Formula	Symmetry	Functional	Theoretical band gap [eV]
Ge₂Sc₂Se₂Te₃	Cm	PBE	0.52